First-principles data

HfSiC₂ (P3m1, #156), -0.5% uniaxial deformation along [0001] / PET-OMAD-S+D3(BJ) (machine-learned potential) / V/N: 12.8 Å³/atom
CaMg₂BN₃ (P6₃/mmc, #194), under biaxial strain of -1% in the (0001) plane / HSE06 / V/N: 14.1 Å³/atom
In₄NSb₂As (Pmm2, #25) / PBEsol / V/N: 27.2 Å³/atom
ordered Mg₂In₀.₅Ga₀.₅SbN₄ (Pm, #6) / MACE-MPA-0 (machine-learned potential) / V/N: 13.9 Å³/atom
TiSnSSe3 (P3m1), at 1.5 GPa / optB88-vdW / V/N: 22.9 Å³/atom
SnCd₃Se₄ (I-42m, #121), +2% uniaxial deformation along [100] / LDA / V/N: 29.4 Å³/atom
lutetium niobate (C2/m, #12) / PET-MAD-S 1.6 (machine-learned potential) / V/N: 14.7 Å³/atom
CaZnGa2Al (I-4m2) / BEEF-vdW / V/N: 20.0 Å³/atom
Zn₃Ag₃Au₃Zr₂Hf (Imm2, #44) / PBEsol / V/N: 17.2 Å³/atom
ordered In₀.₅GaAl₀.₅NAs (Pm, #6) / HSE06 / V/N: 17.3 Å³/atom
Pb₃MgS₄ (C2/m, #12) / GAM / V/N: 26.4 Å³/atom
Ti4W (I4/m) / r2SCAN+rVV10 / V/N: 16.8 Å³/atom
ordered Si₀.₅Ge₀.₅O₂ (I-4, #82) / SCAN+rVV10 / V/N: 14.8 Å³/atom
GaCoPdSc (F-43m, #216) / WC (remark: not the ground state) / V/N: 14.4 Å³/atom
Ag₂MgGeSe₄ (I-42m, #121) / HSE06 / V/N: 26.1 Å³/atom
ordered YClI₁.₅Br₀.₅ (P1, #1) / r2SCAN+D3(BJ) / V/N: 39.0 Å³/atom